First-principles data

| formula | system | theory | remark | result |
|---|---|---|---|---|
| amorphous Al2O3 with 7.2 OH per 100 Å² of surface | N,N-dimethylaniline adsorbed, 1.11 nm² periodic slab, gas held at 10 Pa | transition-state theory on ωB97M-V//r2SCAN+rVV10 | not checked against measurements; one patch of a glass that a learned potential made; the slab has a lower form | base-10 logarithm of the equilibrium fractional coverage of the intact adsorbate at 250 °C, without reactions -1.2 |
| reaction Ni(iPr-dad)2* → Ni(iPr-dad)* + iPr-dad* on Al/Ni-terminated NiAl(110) | iPr-dad: 1,4-diisopropyl-1,4-diazabutadiene | rev-vdW-DF2 | this method puts whole depositions too far uphill | reaction energy for separately adsorbed reactants and products -1.60 eV |